DFT results

Task: estimate the r2SCAN result for NaLiTaNbO6 [R3, rhombohedral] (remark: doubtful: it includes the strain energy of another functional's geometry).
Answer: formation energy -2.87 eV atom⁻¹

Q: What does PBE+D3(BJ) give for TaSSe [P63mc, hexagonal]?
A: The unit cell dimension a is 3.362 Å, the unit-cell parameter c is 12.37 Å, the ρ_calc is 8.005 g/cm³, the avg. NN distance rNN is 2.509 Å and the average layer-to-layer distance is 6.186 Å.